Simulation summary

transition-state theory with Eckart tunneling on PBE0-D3(BJ)//ωB97X-D3(BJ) gives the homogeneous gas-phase protolytic reaction between In(CH3)3 and N2H4 producing In(NH2NH)(CH3)2 and CH4 (remark: the same calculation in ωB97M-V missed its lab check on rates) a log10 of the high-pressure-limit rate constant (cm³ molecule⁻¹ s⁻¹) at 100 °C of -22.1, a log10 of the high-pressure-limit rate constant (cm³ molecule⁻¹ s⁻¹) at 200 °C of -20.5, a log10 of the high-pressure-limit rate constant (cm³ molecule⁻¹ s⁻¹) at 300 °C of -19.4 and a log10 of the high-pressure-limit rate constant (cm³ molecule⁻¹ s⁻¹) at 400 °C of -18.6.

HISS predicts that N replacing O, with added F, close to the interface of the a-SiO2/a-InGaZnO4 heterostructure, model no. 2 (z = 1.5 Å into amorphous InGaZnO4, with z = 0 at interface 1) (remark: one site in one model; an unsure charge correction; includes a wider rearrangement of the stack; its depth differs with its charge; not checked against measurements) has an Eb(F) at EF = EV of a-InGaZnO4 (vs. free F atom, Eb > 0 means bound) of 3.85 eV.

harmonic transition-state theory on rev-vdW-DF2 gives the elementary step MoCl4* + B* → MoCl3* + BCl* on Mo(321) (remark: this method missed its lab check on barriers; a lower path, on which other bonds change too, may exist; a reactant or product has no intact minimum) a log10 of the forward rate constant in site⁻¹ s⁻¹ at 200 °C and unit coverages of 1.4, a log10 of the forward rate constant in site⁻¹ s⁻¹ at 300 °C and unit coverages of 3.2 and a log10 of the forward rate constant in site⁻¹ s⁻¹ at 400 °C and unit coverages of 4.6.

PBEsol on HSE06 geometries predicts that hydrogen at an interstitial site in c-Si (charge 0, spin 1/2, about D3d symmetry, nucleus: Si with 4 Si at 2.35 to 2.36 Å, 4.46 Å from the atom with the most spin, mean of 6 alike) (remark: this charge is never the stable one; probably depends on the cell's size; the isotropic part lacks core polarization) has an isotropic hyperfine interaction with the ²⁹Si nucleus of -11.4 MHz and a ²⁹Si dipolar hyperfine coupling T (A∥ = a_iso + 2T) of -0.23 MHz.

RPBE on r²SCAN+rVV10 geometries predicts that a zero-bias MIM junction of FE Hf0.5Zr0.5O2(001) (Pca2_1) with Mo(110) on both sides (8 cation planes thick, ordered alloy, bcc Mo strained to fit the film, abrupt single-domain model, polarization counted from cubic fluorite, with Y in place of all the outermost cations and 1/2 O removed for each outermost cation at its top interface, at the top electrode) (remark: the same calculation in r2SCAN+rVV10 missed its lab check; includes any change in the interface's bonding) has a change in electron barrier height on polarisation reversal (pointing away from the electrode minus towards it) of 2.03 eV.

B3LYP-D4/C-PCM predicts that the first transition state in the aqueous cleavage of the Si-N bond of Si(NH2)3-N(SiH3)2 (a cluster model of silicon nitride) by NH2O⁻ (3 further explicit waters, etchant at 1 mol/L, associative path; at this point: Si-O forms) has an interatomic distance r(Si-N) for the bond to the departing group of 1.765 angstrom, an imaginary frequency magnitude of 105 cm^-1, a forming Si–O bond distance of 2.738 angstrom and a forming bond–leaving group bond angle of 85 °.

ωB97M-V//ωB97X-D3(BJ) predicts that the gas-phase dissociative electron attachment e⁻ + ZrCpF2 → ZrCpF⁻ + F (remark: not checked against measurements; a ground state's spin is unsure) has a thermochemical reaction threshold ΔE(0 K) of 6.27 eV.

r²SCAN+rVV10 gives ruthenium adatom on a free-standing trigonal-prismatic (2H) MoS2 monolayer (remark: not checked against measurements) a binding energy of the free neutral atom to the sheet (positive if bound) of 2.85 eV.